First-principles data

formula, symmetry, theory, remark, energy of mixing from RbAuI3 and RbAuBr3 in the C2/m structure [meV/atom]
RbAuI2Br, P-1, PW91, doubtful: it includes the strain energy of another functional's geometry, 2.507